First-principles data

1. CdInO$_{4}$Sc [R3m, rhombohedral]: PBE0 calculated band-gap energy 3.53 eV